[r2SCAN] ZnHfN2(10-12) (P3m1): γ_surf = 1.52 J m-2